Calculated properties

crystal; symmetry; case; theory; lowest optical phonon at the zone centre (negative if imaginary) [cm⁻¹]
BeHg2Zn2Se5; I-4m2; +2.4% uniaxial strain along [100], other dimensions held; PET-OMAD-S+D3(BJ) (machine-learned potential); 26.30
CoInO4; P2_1/c; -; DFT-r2SCAN; 93.40
HfAg2; P6/mmm; -; DFT-HSE06; 51.63
Co2ZrGe2; I4/mmm; -0.8% (110) biaxial strain; PET-OMat-S (machine-learned potential); 123.6
Sc2ZrZn; P4mm; -; MACE-MPA-0 (machine-learned potential); 112.3
Li2CaOSe; P4/mmm; -; DFT (LDA); 55.87
Ba2Sr2Ti2Te7Se; P1; at 2 GPa; DFT-PBEsol; 28.04
LuIr4Au; F-43m; in the unit cell of LuNi4Au; DFT-HSE06; -102.1